First-principles data

formula & case & functional & remark & ¹⁷O quadrupolar coupling constant C_Q [MHz] \\
\hline
amorphous ternary oxide containing indium and zinc in a mole ratio of 1 to 2 & O atom (bonded to 1 In and 3 Zn; 3.41 Å from the defect) at an O vacancy holding one H (charge +1; as H on metal; the missing O was bonded to 2 In and 1 Zn; nearest metals Zn at 1.8 Å, In at 2.0 Å, In at 2.3 Å, In at 3.2 Å and Zn at 3.5 Å) & HSE06 on r2SCAN geometries & such values missed their lab check; a learned potential made the glass & 2.36 \\